DFT results

With LDA on r²SCAN+rVV10 geometries, we obtain for a T-phase (P42/nmc) ZrO$_2$ (101) film with 6 layers of metal ions and vacuum on both sides (indexed on a 3.6 × 3.6 × 5.2 Å cell, with 2 H2O taken up on each face, doped with 1 Ti for Zr per 45 Å² cell, dopants in the outermost cation layer) (remark: not checked against measurements) a solution energy relative to rutile TiO$_2$ and monoclinic ZrO$_2$ of -0.240 eV per Ti.